Computed values

Formula; Case; Method; Remark; Quadrupole coupling eQVzz/h of ¹⁷O [MHz]; Net spin on the atom (in its Voronoi cell) [electrons]
monoclinic HfO₂; boron atom occupying a hafnium lattice site (B_Hf), charge 0, spin 1/2, about C1 symmetry, nucleus: O with 3 Hf at 2.08 to 2.19 Å and 1 O at 2.19 Å, 2.19 Å from the atom with the most spin; r2SCAN on HSE06 geometries; -; -5.37; 0.312
low quartz (SiO₂); phosphorus-phosphorus pair (P_Si–P_Si), charge +1, spin 1/2, about C1 symmetry, nucleus: O with 1 P at 1.56 Å and 1 Si at 1.65 Å, 1.56 Å from the atom with the most spin; r2SCAN on HSE06 geometries; this charge is never the stable one; -7.54; 0.040